crystal & symmetry & case & functional & remark & volume [Å³/atom] \\
\hline
trigonal YScCu$_{2}$Ga$_{2}$ & #164 & under 3 GPa & LDA & - & 16.4 \\
CoPd & P4/mmm & - & MACE-MPA-0 (machine-learned potential) & not the ground state & 13.7 \\
tetragonal Na$_{2}$RbPS$_{4}$ & #121 & - & SOGGA & - & 25.2 \\
gamma′-Ni$_{3}$Ga & - & - & PET-OMat-S (machine-learned potential) & - & 11.4 \\